Computed values

Compound & Space group & System & Method & Remark & Result \\
\hline
Mg-La-Y compound Mg3La4Y & P4/mmm, No. 123 & (110) surface plane, 5.4 Å film & HSEsol & - & calculated band gap Eg 0.0 eV \\
Fe-Ir compound Fe2Ir & C2/m, No. 12 & (110) surface plane, 7.9 Å film & DFT-r2SCAN & - & average nearest-neighbor distance 2.483 Å; vertical distance between the film's topmost and bottommost nuclei 7.213 Å; smallest interatomic separation 2.407 Å \\
Ba2SbAs3P2 & P1, No. 1 & - & DFT-HSE06 & - & formation energy -0.7 eV atom⁻¹ \\
calcium ruthenium oxide (Ca2Ru3O8) & C2/m, No. 12 & (110) surface plane, 5.0 Å film & DFT-HSE06 & doubtful & EA 3.5 eV \\
Al4Sc4SO11 & P1, No. 1 & far pair & DFT-PBEsol & - & calculated largest energy gap near the Fermi level 3.804 eV; calculated HOMO-LUMO energy gap ΔEHL 3.804 eV \\
radium thorium nitride (RaThN2) & P63/mmc, No. 194 & - & DFT-r2SCAN & - & calculated largest energy gap near the Fermi level 0.708 eV; calculated HOMO-LUMO energy gap ΔEHL 0.708 eV \\
Ge3SiC4 & Cm & Sn substituting for C (site 3 of 3), 1 in 16 & WC & doubtful: it includes the strain energy of another functional's geometry & ΔE_sub 2.3 eV \\
calcium rhodium nickel boride (Ca2Rh4NiB4) & Fmmm, No. 69 & Cu incorporated on the Rh sublattice (Cu_Rh) (site 1 of 2), 1 in 12 & DFT-PBEsol & - & ΔE_sub 1.6 eV \\
Ti3CrC3N & Cm, No. 8 & neutral vacancy on the C sublattice (V_C) (site 1 of 3), 32-atom cell & DFT-HSE06 & - & DOS within ~0.4 eV of EF 0.160 states/eV per atom; total magnetic moment per cell 0.047 μ_B; maximum local spin moment 2.289 μ_B \\
Mg-Rh-Al compound Mg2Rh2Al & P4/mbm, No. 127 & - & DFT-PBEsol & - & stiffness matrix element C33 150.9 GPa; stiffness matrix element C44 47.46 GPa; VRH Poisson's ratio 0.301; polycrystalline longitudinal elastic wave velocity vl 5.660 km/s; speed of sound (shear waves, polycrystal) 3.019 km/s; Debye temperature (elastic) 396.4 K \\
ZrTe & - & (110) film, about 10 Å thick & DFT-PBEsol & - & DOS within ~0.2 eV of EF 0.869 states/eV per atom \\
Ti2SnN & R3m & (11-20) surface, 6.1 Å film & HSE12s & - & workfunction 3.7 eV \\